Relaxed structures from a DFT study of Cu on Si's site at the Si core of the basal 90° Shockley partial in SiC (P63mc)

They can include metastable forms and reference structures, such as a clean host or a free molecule. Learned potentials proposed many of the starting structures, and made any amorphous part.

The defect in the dipole's cell (C448CuSi447, charge +2, net moment 1 μB), relaxed in r2SCAN:
896
Lattice="19.5304 -20.1947 -1.4829 17.7455 20.1947 1.5496 0 0 12.3107" pbc="T T T"
C 7.008 -2.977 -0.084
Si 5.329 -2.253 -0.101
C 19.089 -17.97 -0.02
Si 20.895 -17.346 -0.026
C 20.977 -15.453 -0.004
C 15.681 -15.421 0.003
Si 17.462 -14.797 0.004
Si 22.774 -14.83 -0.001
C 17.496 -12.906 0.019
C 22.812 -12.925 0.023
Si 15.737 -12.27 0.022
Si 21.041 -12.288 0.023
Si 26.388 -12.323 0.044
C 10.43 -10.41 0.026
C 15.736 -10.393 0.036
C 21.052 -10.392 0.039
C 26.398 -10.404 0.049
Si 13.964 -9.771 0.036
Si 19.273 -9.759 0.041
Si 24.618 -9.757 0.046
C 8.648 -7.947 0.005
Si 10.42 -7.35 0.038
C 31.8 -5.312 0.032
Si 6.933 -4.849 -0.032
Si 28.176 -4.62 0.043
C 33.702 -2.802 0.009
C 28.166 -2.653 0.028
Si 31.929 -2.159 0.004
C 26.004 -0.241 0.05
C 13.943 -7.896 0.052
C 19.253 -7.862 0.057
C 24.614 -7.838 0.057
C 29.971 -7.835 0.05
Si 15.698 -7.254 0.059
Si 21.025 -7.232 0.059
Si 26.396 -7.197 0.059
C 10.412 -5.504 0.061
C 15.648 -5.372 0.08
C 20.976 -5.338 0.075
C 26.381 -5.271 0.067
Si 12.14 -4.814 0.082
Si 17.396 -4.726 0.082
Si 22.744 -4.697 0.08
C 12.085 -2.931 0.128
C 17.285 -2.834 0.101
C 22.643 -2.797 0.102
Si 15.487 -2.217 0.116
Si 20.808 -2.19 0.1
Si 26.27 -2.118 0.079
C 15.267 -0.333 0.143
C 20.614 -0.304 0.12
Si 18.789 0.324 0.116
Si 24.103 0.397 0.121
Si 10.32 -2.405 0.155
Si 13.434 0.279 0.192
C 9.898 -0.573 0.451
C 8.308 -0.558 1.101
Si 7.888 -2.39 1.441
C 2.92 -0.318 1.421
Si 4.754 0.292 1.37
C 4.933 2.182 1.434
Si 6.776 2.765 1.439
Si 18.242 -17.329 1.523
C 23.653 -15.474 1.534
C 18.322 -15.441 1.538
Si 14.835 -14.768 1.547
Si 20.109 -14.811 1.539
Si 7.766 -7.345 1.538
C 7.778 -5.491 1.521
C 4.429 -2.874 1.45
Si 2.705 -2.213 1.457
Si 34.652 -2.187 1.542
C 34.846 -0.29 1.515
C 29.468 -0.207 1.488
Si 36.668 0.335 1.517
Si 31.392 0.417 1.523
C 31.56 2.286 1.541
Si 33.357 2.893 1.542
C 6.818 4.673 1.494
C 12.207 9.774 1.55
Si 10.43 10.426 1.542
C 15.797 12.311 1.533
C 21.099 12.285 1.535
Si 17.582 12.932 1.53
Si 22.87 12.89 1.535
Si 12.237 12.968 1.53
C 17.637 14.827 1.511
C 22.905 14.766 1.513
Si 14.087 15.485 1.511
Si 19.43 15.453 1.505
C 19.542 17.351 1.476
Si 17.799 17.995 1.481
C 25.486 -12.951 1.576
C 14.855 -12.89 1.559
C 20.149 -12.914 1.558
Si 13.094 -12.259 1.562
Si 18.384 -12.279 1.561
Si 23.711 -12.301 1.567
C 13.089 -10.399 1.572
C 18.388 -10.392 1.576
C 23.724 -10.394 1.581
Si 11.314 -9.797 1.569
Si 16.615 -9.76 1.578
Si 21.943 -9.757 1.581
Si 27.29 -9.761 1.591
C 11.303 -7.939 1.577
C 16.59 -7.872 1.595
C 21.931 -7.85 1.595
C 27.295 -7.83 1.595
Si 13.055 -7.291 1.592
Si 18.354 -7.241 1.598
Si 23.71 -7.215 1.598
Si 29.08 -7.195 1.59
C 13.021 -5.42 1.617
C 18.3 -5.353 1.616
C 23.677 -5.308 1.612
C 29.092 -5.26 1.582
Si 9.541 -4.914 1.601
Si 14.754 -4.749 1.624
Si 20.059 -4.715 1.617
Si 25.458 -4.65 1.615
Si 30.916 -4.675 1.574
C 19.947 -2.821 1.634
C 30.976 -2.757 1.555
C 25.399 -2.728 1.638
Si 18.134 -2.202 1.64
Si 23.531 -2.165 1.638
Si 29.177 -2.117 1.553
Si 21.477 0.344 1.649
C 10.513 2.084 1.647
C 15.95 2.202 1.64
C 21.282 2.229 1.623
C 26.461 2.449 1.604
Si 12.308 2.767 1.643
Si 17.711 2.838 1.627
Si 23.012 2.882 1.622
Si 28.167 3.039 1.566
C 12.24 4.67 1.6
C 17.623 4.726 1.601
C 22.937 4.76 1.595
C 28.19 4.88 1.562
Si 8.627 5.281 1.56
Si 14.024 5.329 1.597
Si 19.384 5.367 1.595
Si 24.675 5.431 1.588
Si 29.954 5.468 1.561
C 8.636 7.214 1.554
C 13.994 7.237 1.575
C 19.344 7.258 1.576
C 24.651 7.298 1.573
C 29.957 7.329 1.57
Si 12.205 7.858 1.567
Si 17.56 7.88 1.573
Si 22.872 7.897 1.573
Si 28.183 7.933 1.57
C 17.551 9.772 1.555
C 22.859 9.767 1.56
Si 15.776 10.406 1.551
Si 21.089 10.399 1.554
Si 26.398 10.388 1.565
C 9.556 -3.085 1.666
C 14.656 -2.857 1.653
Si 12.87 -2.258 1.676
C 17.94 -0.317 1.653
C 23.348 -0.276 1.67
Si 16.118 0.309 1.671
Cu 26.77 0.457 1.696
C 12.583 -0.376 1.758
Si 10.708 0.186 1.89
Si 7.49 0.207 2.749
C 5.613 -0.36 2.881
Si 6.932 -4.849 3.045
C 7.007 -2.977 2.994
Si 5.328 -2.253 2.977
C 32.209 -0.265 3.036
Si 2.063 0.321 2.969
Si 28.852 0.578 3.039
C 7.683 2.103 2.968
C 2.231 2.212 2.99
Si 4.052 2.824 2.981
Si 5.929 5.327 3.035
C 20.284 14.809 3.048
Si 22.066 15.424 3.043
Si 16.771 15.465 3.047
C 16.877 17.366 3.024
C 19.093 -17.97 3.058
Si 20.897 -17.345 3.052
C 20.979 -15.452 3.074
C 15.687 -15.421 3.08
Si 17.464 -14.796 3.081
Si 22.774 -14.83 3.077
C 17.498 -12.905 3.097
C 22.812 -12.924 3.101
Si 15.739 -12.268 3.1
Si 21.041 -12.287 3.1
Si 26.388 -12.323 3.122
C 10.43 -10.408 3.104
C 15.737 -10.392 3.114
C 21.052 -10.391 3.116
C 26.398 -10.404 3.127
Si 13.965 -9.77 3.115
Si 19.274 -9.758 3.118
Si 24.619 -9.756 3.123
C 8.648 -7.947 3.083
C 13.943 -7.895 3.129
C 19.253 -7.862 3.134
C 24.616 -7.837 3.134
C 29.972 -7.836 3.131
Si 10.42 -7.35 3.116
Si 15.698 -7.254 3.136
Si 21.025 -7.232 3.137
Si 26.398 -7.194 3.136
C 10.412 -5.504 3.139
C 26.389 -5.268 3.145
C 31.807 -5.319 3.113
Si 28.188 -4.618 3.125
C 33.72 -2.811 3.087
C 28.197 -2.657 3.11
Si 31.956 -2.163 3.085
Si 34.027 0.353 3.057
C 34.193 2.241 3.073
C 28.994 2.397 3.099
Si 9.546 2.689 3.138
Si 30.769 2.96 3.095
C 9.529 4.623 3.117
C 14.941 4.709 3.141
C 20.287 4.737 3.135
C 25.562 4.83 3.129
C 30.807 4.821 3.096
Si 11.322 5.292 3.13
Si 16.714 5.353 3.135
Si 22.038 5.385 3.131
Si 27.306 5.482 3.106
C 11.312 7.216 3.108
C 16.675 7.251 3.114
C 22.002 7.268 3.114
C 27.299 7.335 3.107
Si 9.531 7.857 3.093
Si 14.886 7.87 3.111
Si 20.222 7.886 3.111
Si 25.522 7.921 3.11
C 9.537 9.781 3.082
C 14.882 9.772 3.092
C 20.209 9.768 3.095
C 25.512 9.777 3.104
Si 13.105 10.411 3.086
Si 18.438 10.404 3.091
Si 23.737 10.391 3.096
C 13.123 12.328 3.071
C 18.455 12.301 3.072
C 23.738 12.262 3.079
Si 14.917 12.943 3.068
Si 20.232 12.92 3.069
C 14.966 14.844 3.051
C 15.648 -5.372 3.158
C 20.976 -5.338 3.151
Si 12.139 -4.815 3.16
Si 17.396 -4.726 3.159
Si 22.745 -4.695 3.153
C 12.085 -2.931 3.206
C 17.285 -2.834 3.177
C 22.646 -2.796 3.166
Si 10.32 -2.405 3.233
Si 15.486 -2.218 3.192
Si 20.812 -2.191 3.169
Si 26.314 -2.095 3.185
C 15.266 -0.333 3.218
C 20.625 -0.305 3.176
Si 18.796 0.324 3.181
Si 24.196 0.399 3.209
C 13.253 2.17 3.193
C 18.625 2.215 3.165
C 23.906 2.264 3.164
Si 15.026 2.817 3.174
Si 20.373 2.852 3.158
Si 25.604 2.959 3.159
Si 13.434 0.279 3.269
C 26.13 -0.219 3.399
C 9.898 -0.573 3.529
C 8.308 -0.558 4.178
Si 4.752 0.292 4.448
C 4.429 -2.874 4.528
Si 7.888 -2.39 4.519
Si 2.704 -2.213 4.535
C 2.917 -0.318 4.5
C 29.615 -0.208 4.503
C 4.932 2.182 4.512
Si 6.776 2.765 4.517
C 17.988 19.892 4.536
Si 18.243 -17.329 4.601
C 23.652 -15.474 4.612
C 18.324 -15.44 4.616
Si 14.838 -14.764 4.622
Si 20.11 -14.811 4.616
C 14.858 -12.887 4.636
C 20.149 -12.913 4.636
Si 13.095 -12.259 4.638
Si 18.384 -12.279 4.638
Si 23.711 -12.3 4.645
C 13.089 -10.398 4.65
Si 11.314 -9.797 4.647
Si 7.766 -7.345 4.615
C 7.778 -5.491 4.599
C 30.996 -2.767 4.635
Si 34.66 -2.189 4.622
Si 29.212 -2.086 4.621
C 34.86 -0.291 4.597
Si 36.673 0.334 4.597
Si 31.418 0.394 4.575
C 31.584 2.279 4.614
Si 33.364 2.891 4.617
C 6.818 4.673 4.572
C 28.182 4.884 4.639
Si 8.627 5.281 4.638
Si 29.951 5.469 4.64
C 8.636 7.214 4.631
C 29.956 7.33 4.647
Si 12.206 7.858 4.645
Si 22.87 7.9 4.65
Si 28.182 7.936 4.648
C 12.208 9.774 4.628
C 17.551 9.771 4.633
C 22.857 9.769 4.637
Si 10.43 10.426 4.621
Si 15.776 10.406 4.628
Si 21.088 10.4 4.631
Si 26.397 10.388 4.643
C 15.797 12.311 4.61
C 21.098 12.286 4.612
Si 17.582 12.932 4.607
Si 22.869 12.891 4.613
Si 12.24 12.965 4.609
C 17.637 14.826 4.588
C 22.905 14.766 4.59
Si 14.094 15.48 4.59
Si 19.43 15.453 4.582
C 19.543 17.351 4.553
Si 17.8 17.995 4.558
C 25.486 -12.951 4.654
C 18.389 -10.392 4.654
C 23.724 -10.394 4.658
Si 16.615 -9.76 4.656
Si 21.942 -9.758 4.659
Si 27.291 -9.76 4.669
C 11.303 -7.939 4.655
C 16.59 -7.872 4.672
C 21.93 -7.852 4.673
C 27.296 -7.829 4.673
Si 13.055 -7.291 4.67
Si 18.354 -7.241 4.676
Si 23.708 -7.217 4.675
Si 29.08 -7.192 4.671
C 13.021 -5.42 4.695
C 18.3 -5.353 4.693
C 23.672 -5.312 4.687
C 29.095 -5.255 4.665
Si 9.541 -4.914 4.679
Si 14.755 -4.749 4.701
Si 20.058 -4.715 4.693
Si 25.451 -4.657 4.687
Si 30.923 -4.676 4.654
C 9.556 -3.085 4.744
C 14.656 -2.857 4.73
C 19.948 -2.82 4.705
C 25.375 -2.746 4.705
Si 18.135 -2.202 4.713
Si 23.515 -2.162 4.704
C 17.942 -0.316 4.721
C 23.306 -0.276 4.717
Si 16.119 0.31 4.744
Si 21.465 0.342 4.708
C 10.513 2.084 4.724
C 15.95 2.202 4.716
C 21.271 2.229 4.697
C 26.444 2.392 4.722
Si 12.309 2.767 4.72
Si 17.711 2.837 4.701
Si 23.002 2.879 4.696
Si 28.164 3.048 4.656
C 12.241 4.67 4.678
C 17.623 4.725 4.677
C 22.932 4.76 4.671
Si 14.024 5.329 4.675
Si 19.384 5.366 4.671
Si 24.667 5.439 4.663
C 13.995 7.237 4.652
C 19.344 7.258 4.653
C 24.647 7.305 4.65
Si 17.56 7.88 4.65
Si 12.87 -2.258 4.754
C 12.584 -0.376 4.835
Si 10.708 0.186 4.968
Si 26.673 0.558 5.006
Si 7.49 0.207 5.826
C 5.612 -0.36 5.958
Si 2.061 0.321 6.05
Si 28.834 0.568 6.002
C 7.683 2.103 6.046
C 19.09 -17.97 6.139
Si 20.895 -17.346 6.132
Si 6.932 -4.849 6.123
C 7.007 -2.977 6.071
Si 5.328 -2.253 6.055
C 32.225 -0.266 6.114
Si 34.027 0.352 6.135
C 2.231 2.212 6.07
Si 4.051 2.824 6.06
Si 5.928 5.327 6.112
C 18.454 12.301 6.15
Si 14.918 12.941 6.147
Si 20.232 12.921 6.147
C 14.969 14.841 6.131
C 20.283 14.81 6.126
Si 22.066 15.424 6.121
Si 16.773 15.464 6.125
C 16.882 17.364 6.103
C 20.978 -15.453 6.152
C 15.687 -15.421 6.157
Si 17.464 -14.796 6.158
Si 22.774 -14.83 6.155
C 17.498 -12.906 6.174
C 22.812 -12.925 6.178
Si 15.739 -12.268 6.177
Si 21.041 -12.288 6.178
Si 26.388 -12.323 6.2
C 10.429 -10.409 6.183
C 15.737 -10.392 6.192
C 21.051 -10.392 6.194
C 26.398 -10.404 6.204
Si 13.965 -9.771 6.192
Si 19.273 -9.759 6.196
Si 24.618 -9.756 6.201
C 8.648 -7.947 6.16
C 13.943 -7.895 6.207
C 19.252 -7.862 6.212
C 24.615 -7.837 6.212
C 29.973 -7.836 6.209
Si 10.42 -7.35 6.194
Si 15.698 -7.254 6.214
Si 21.023 -7.233 6.214
Si 26.398 -7.193 6.212
C 10.413 -5.504 6.217
C 15.649 -5.371 6.235
C 20.973 -5.339 6.228
C 26.383 -5.266 6.221
C 31.809 -5.322 6.193
Si 12.14 -4.814 6.238
Si 17.396 -4.725 6.236
Si 22.74 -4.698 6.228
Si 28.176 -4.597 6.196
C 22.634 -2.799 6.238
C 33.725 -2.814 6.167
C 28.167 -2.61 6.175
Si 20.804 -2.189 6.243
Si 31.963 -2.161 6.162
C 20.606 -0.303 6.244
C 18.618 2.215 6.242
C 34.199 2.24 6.151
C 23.873 2.261 6.244
C 29.027 2.413 6.159
Si 9.546 2.689 6.215
Si 20.365 2.853 6.232
Si 25.563 2.992 6.232
Si 30.777 2.963 6.158
C 9.529 4.623 6.194
C 14.942 4.708 6.219
C 20.284 4.737 6.212
C 25.547 4.845 6.206
C 30.817 4.828 6.17
Si 11.323 5.292 6.207
Si 16.714 5.352 6.212
Si 22.033 5.387 6.206
Si 27.298 5.487 6.18
C 11.312 7.216 6.186
C 16.675 7.251 6.192
C 22 7.27 6.191
C 27.296 7.338 6.185
Si 9.531 7.856 6.171
Si 14.887 7.87 6.188
Si 20.221 7.886 6.189
Si 25.52 7.924 6.188
C 9.537 9.781 6.16
C 14.883 9.771 6.17
C 20.208 9.769 6.173
C 25.511 9.779 6.182
Si 13.105 10.41 6.165
Si 18.437 10.405 6.168
Si 23.736 10.392 6.174
C 13.124 12.326 6.151
C 23.738 12.263 6.157
C 12.085 -2.931 6.284
C 17.287 -2.832 6.254
Si 10.32 -2.405 6.311
Si 15.488 -2.217 6.269
Si 26.225 -2.091 6.26
C 15.269 -0.332 6.294
Si 13.435 0.279 6.346
Si 18.786 0.324 6.254
Si 24.053 0.37 6.301
C 13.253 2.17 6.271
Si 15.027 2.817 6.252
C 25.829 -0.238 6.42
C 9.898 -0.573 6.607
C 8.308 -0.558 7.256
C 29.621 -0.204 7.548
Si 4.752 0.292 7.526
C 4.429 -2.874 7.606
Si 7.888 -2.39 7.597
Si 2.705 -2.213 7.613
C 2.918 -0.318 7.578
Si 31.398 0.392 7.634
C 4.932 2.182 7.59
Si 6.776 2.765 7.595
C 6.818 4.673 7.65
C 19.542 17.351 7.632
Si 17.799 17.995 7.638
C 17.984 19.892 7.621
Si 18.238 -17.33 7.68
C 23.652 -15.474 7.69
C 18.321 -15.441 7.695
Si 14.834 -14.767 7.696
Si 20.108 -14.812 7.695
C 25.486 -12.951 7.731
C 14.856 -12.889 7.713
C 20.148 -12.914 7.714
Si 13.093 -12.262 7.714
Si 18.383 -12.28 7.716
Si 23.711 -12.301 7.722
C 13.088 -10.4 7.728
C 18.388 -10.393 7.732
C 23.724 -10.394 7.736
Si 11.314 -9.798 7.724
Si 16.615 -9.76 7.734
Si 21.941 -9.759 7.736
Si 27.291 -9.76 7.746
C 11.303 -7.94 7.733
C 27.294 -7.829 7.75
Si 7.766 -7.345 7.693
Si 13.055 -7.291 7.748
Si 29.078 -7.188 7.744
C 7.778 -5.491 7.676
C 29.088 -5.247 7.735
Si 30.918 -4.672 7.727
C 30.985 -2.765 7.706
Si 34.653 -2.188 7.703
Si 29.2 -2.07 7.683
C 34.841 -0.29 7.688
Si 36.664 0.335 7.682
C 31.586 2.277 7.686
Si 33.361 2.89 7.69
Si 28.166 3.046 7.692
C 28.18 4.883 7.709
Si 8.627 5.281 7.715
Si 19.383 5.366 7.749
Si 24.66 5.446 7.739
Si 29.951 5.468 7.708
C 8.635 7.214 7.709
C 13.995 7.237 7.73
C 19.344 7.258 7.731
C 24.645 7.308 7.73
C 29.955 7.329 7.723
Si 12.206 7.858 7.723
Si 17.56 7.88 7.728
Si 22.868 7.902 7.728
Si 28.181 7.934 7.725
C 12.208 9.774 7.706
C 17.551 9.771 7.711
C 22.856 9.77 7.715
Si 10.43 10.426 7.699
Si 15.776 10.406 7.706
Si 21.087 10.401 7.709
Si 26.397 10.389 7.721
C 15.797 12.31 7.69
C 21.097 12.286 7.69
Si 17.582 12.932 7.686
Si 22.869 12.891 7.691
Si 12.241 12.964 7.688
C 17.637 14.826 7.668
C 22.905 14.766 7.668
Si 14.095 15.479 7.669
Si 19.43 15.453 7.661
C 16.59 -7.872 7.751
C 21.927 -7.854 7.75
Si 18.354 -7.241 7.754
Si 23.704 -7.22 7.753
C 13.021 -5.42 7.772
C 18.3 -5.352 7.771
C 23.663 -5.318 7.765
Si 9.541 -4.914 7.757
Si 14.755 -4.748 7.779
Si 20.058 -4.714 7.771
Si 25.44 -4.668 7.764
C 9.556 -3.085 7.821
C 14.658 -2.856 7.808
C 19.947 -2.818 7.785
C 25.344 -2.769 7.783
Si 12.871 -2.258 7.831
Si 18.134 -2.2 7.793
Si 23.482 -2.17 7.786
C 17.941 -0.314 7.802
C 23.199 -0.287 7.81
Si 16.119 0.31 7.823
Si 21.409 0.34 7.797
C 10.514 2.084 7.802
C 15.949 2.202 7.795
C 21.253 2.23 7.778
C 26.431 2.404 7.76
Si 12.309 2.767 7.798
Si 17.709 2.837 7.78
Si 22.98 2.887 7.768
C 12.241 4.67 7.755
C 17.622 4.725 7.755
C 22.924 4.766 7.75
Si 14.025 5.329 7.752
C 12.585 -0.376 7.913
Si 26.603 0.558 7.938
Si 10.709 0.186 8.045
Si 7.49 0.207 8.904
C 5.614 -0.36 9.036
Si 28.766 0.571 8.978
C 7.007 -2.977 9.149
Si 5.328 -2.253 9.132
Si 2.061 0.321 9.127
C 7.684 2.103 9.123
C 2.23 2.212 9.148
Si 4.051 2.824 9.137
C 19.087 -17.97 9.216
Si 20.894 -17.346 9.209
C 20.977 -15.453 9.23
C 15.68 -15.421 9.235
Si 17.461 -14.797 9.236
Si 22.773 -14.83 9.233
C 8.648 -7.947 9.238
Si 6.932 -4.849 9.201
C 33.707 -2.805 9.246
C 28.146 -2.618 9.241
Si 31.936 -2.159 9.24
C 32.153 -0.259 9.216
Si 34 0.357 9.226
C 34.187 2.242 9.233
C 29.008 2.398 9.211
Si 30.765 2.959 9.214
C 30.81 4.823 9.243
Si 5.928 5.327 9.19
Si 9.531 7.856 9.249
C 9.536 9.781 9.237
C 14.883 9.771 9.248
Si 13.105 10.411 9.243
Si 18.437 10.405 9.246
C 13.124 12.327 9.23
C 18.455 12.301 9.228
C 23.738 12.262 9.234
Si 14.917 12.942 9.227
Si 20.232 12.921 9.225
C 14.967 14.842 9.212
C 20.284 14.81 9.204
Si 22.066 15.424 9.199
Si 16.772 15.465 9.204
C 16.878 17.366 9.184
C 17.496 -12.907 9.252
C 22.812 -12.925 9.256
Si 15.737 -12.269 9.254
Si 21.04 -12.288 9.256
Si 26.388 -12.323 9.277
C 10.43 -10.41 9.26
C 15.736 -10.393 9.27
C 21.051 -10.393 9.272
C 26.398 -10.404 9.282
Si 13.965 -9.771 9.27
Si 19.273 -9.759 9.274
Si 24.617 -9.758 9.278
C 13.943 -7.895 9.285
C 19.251 -7.863 9.29
C 24.613 -7.839 9.289
C 29.971 -7.833 9.284
Si 10.421 -7.35 9.271
Si 15.699 -7.254 9.292
Si 21.022 -7.234 9.292
Si 26.396 -7.197 9.29
C 10.413 -5.504 9.294
C 15.649 -5.371 9.313
C 20.971 -5.339 9.307
C 26.378 -5.272 9.297
C 31.802 -5.315 9.272
Si 12.14 -4.814 9.315
Si 17.397 -4.725 9.314
Si 22.738 -4.701 9.31
Si 28.168 -4.604 9.267
C 17.288 -2.832 9.334
C 22.628 -2.801 9.33
Si 15.488 -2.217 9.348
Si 20.798 -2.188 9.329
Si 26.207 -2.119 9.314
C 20.59 -0.302 9.345
Si 18.778 0.324 9.344
Si 23.985 0.375 9.344
C 13.253 2.17 9.349
C 18.615 2.215 9.324
C 23.868 2.265 9.311
Si 9.547 2.689 9.293
Si 15.027 2.817 9.331
Si 20.36 2.854 9.315
Si 25.561 2.993 9.273
C 9.529 4.623 9.272
C 14.942 4.708 9.297
C 20.282 4.738 9.293
C 25.548 4.84 9.28
Si 11.323 5.292 9.285
Si 16.714 5.352 9.291
Si 22.03 5.389 9.286
Si 27.302 5.478 9.254
C 11.312 7.216 9.264
C 16.675 7.251 9.27
C 21.999 7.271 9.27
C 27.297 7.331 9.264
Si 14.887 7.87 9.266
Si 20.22 7.887 9.267
Si 25.52 7.923 9.267
C 20.208 9.769 9.251
C 25.512 9.778 9.26
Si 23.737 10.392 9.252
C 12.086 -2.931 9.361
Si 10.32 -2.405 9.388
C 15.27 -0.332 9.374
C 25.776 -0.251 9.367
Si 13.436 0.279 9.424
C 9.899 -0.573 9.685
C 8.308 -0.558 10.334
Si 4.754 0.292 10.603
C 4.429 -2.874 10.684
Si 7.888 -2.39 10.674
Si 2.705 -2.213 10.69
C 2.919 -0.318 10.655
C 29.317 -0.179 10.679
Si 31.345 0.431 10.732
C 4.932 2.182 10.667
Si 6.776 2.765 10.672
C 6.818 4.673 10.727
C 17.637 14.827 10.746
C 22.905 14.766 10.746
Si 14.088 15.484 10.746
Si 19.43 15.453 10.739
C 19.541 17.351 10.71
Si 17.798 17.995 10.716
C 17.984 19.892 10.699
Si 18.236 -17.33 10.757
C 23.652 -15.474 10.767
C 18.319 -15.441 10.772
Si 14.834 -14.767 10.776
Si 20.107 -14.812 10.772
C 25.486 -12.951 10.809
C 14.854 -12.891 10.791
C 20.148 -12.914 10.791
Si 13.093 -12.262 10.792
Si 18.383 -12.28 10.794
Si 23.711 -12.301 10.8
C 13.088 -10.401 10.804
C 18.388 -10.393 10.81
C 23.724 -10.395 10.814
Si 11.314 -9.798 10.801
Si 16.615 -9.76 10.812
Si 21.941 -9.759 10.814
Si 27.29 -9.76 10.824
C 11.303 -7.94 10.81
C 16.59 -7.872 10.828
C 21.928 -7.854 10.828
C 27.293 -7.83 10.828
Si 7.766 -7.345 10.771
Si 13.055 -7.291 10.825
Si 18.354 -7.241 10.832
Si 23.705 -7.22 10.831
Si 29.076 -7.191 10.82
C 7.778 -5.491 10.754
C 18.3 -5.353 10.85
C 23.666 -5.317 10.845
C 29.083 -5.25 10.81
Si 9.541 -4.914 10.834
Si 25.443 -4.67 10.844
Si 30.905 -4.665 10.803
C 30.95 -2.739 10.782
Si 34.648 -2.186 10.778
Si 29.135 -2.094 10.774
C 34.837 -0.289 10.761
Si 36.663 0.335 10.757
Si 26.382 0.562 10.836
C 31.557 2.291 10.766
C 26.446 2.367 10.812
Si 22.99 2.888 10.849
Si 33.354 2.893 10.769
Si 28.18 3.02 10.756
C 12.241 4.67 10.833
C 17.622 4.726 10.835
C 22.928 4.765 10.828
C 28.179 4.857 10.788
Si 8.627 5.281 10.793
Si 14.024 5.329 10.83
Si 19.383 5.367 10.829
Si 24.663 5.442 10.817
Si 29.949 5.46 10.784
C 8.635 7.214 10.787
C 13.995 7.237 10.808
C 19.344 7.258 10.81
C 24.647 7.305 10.807
C 29.953 7.322 10.801
Si 12.205 7.858 10.801
Si 17.56 7.88 10.806
Si 22.869 7.9 10.807
Si 28.182 7.932 10.802
C 12.207 9.774 10.784
C 17.551 9.771 10.789
C 22.857 9.769 10.793
Si 10.43 10.427 10.776
Si 15.776 10.406 10.784
Si 21.088 10.4 10.787
Si 26.397 10.388 10.798
C 15.797 12.311 10.768
C 21.098 12.286 10.768
Si 17.582 12.932 10.764
Si 22.87 12.891 10.768
Si 12.238 12.968 10.766
C 13.021 -5.42 10.85
Si 14.755 -4.748 10.857
Si 20.058 -4.714 10.852
C 9.557 -3.085 10.898
C 14.657 -2.856 10.885
C 19.947 -2.819 10.87
C 25.358 -2.764 10.863
Si 12.871 -2.258 10.909
Si 18.134 -2.201 10.875
Si 23.494 -2.167 10.871
C 17.939 -0.315 10.889
C 23.243 -0.278 10.908
Si 16.117 0.31 10.906
Si 21.427 0.341 10.888
C 10.514 2.084 10.88
C 15.949 2.202 10.875
C 21.263 2.23 10.858
Si 12.309 2.767 10.876
Si 17.709 2.838 10.861
C 12.585 -0.376 10.991
Si 10.709 0.186 11.123
Si 7.491 0.207 11.981
C 5.614 -0.36 12.113
Si 2.063 0.321 12.202
C 7.684 2.103 12.201
C 2.231 2.211 12.224
Si 4.052 2.824 12.214
C 32.136 -0.255 12.277
Si 34 0.358 12.293
Si 28.867 0.596 12.279
C 34.18 2.242 12.308
C 28.99 2.398 12.315
Si 30.769 2.967 12.312
C 9.529 4.623 12.35
C 25.559 4.832 12.348
C 30.804 4.822 12.326
Si 5.928 5.327 12.268
Si 27.308 5.474 12.335
C 11.312 7.216 12.341
C 16.675 7.251 12.348
C 22.001 7.268 12.348
C 27.301 7.328 12.34
Si 9.531 7.857 12.326
Si 14.886 7.87 12.344
Si 20.221 7.886 12.346
Si 25.523 7.919 12.344
C 9.536 9.781 12.315
C 14.882 9.772 12.326
C 20.209 9.768 12.329
C 25.513 9.776 12.338
Si 13.105 10.411 12.32
Si 18.438 10.404 12.324
Si 23.738 10.39 12.33
C 13.123 12.328 12.306
C 18.455 12.301 12.305
C 23.739 12.262 12.312
Si 14.917 12.943 12.303
Si 20.232 12.92 12.303
C 14.965 14.845 12.287
C 20.284 14.809 12.281
Si 22.067 15.424 12.276
Si 16.77 15.466 12.281
C 16.874 17.367 12.26
C 13.253 2.17 12.427
C 18.623 2.215 12.403
C 23.895 2.268 12.385
Si 9.546 2.689 12.371
Si 15.026 2.817 12.409
Si 20.37 2.853 12.395
Si 25.592 2.975 12.388
C 14.941 4.709 12.375
C 20.286 4.737 12.372
Si 11.322 5.292 12.363
Si 16.714 5.353 12.369
Si 22.036 5.386 12.366
C 17.987 19.892 13.771
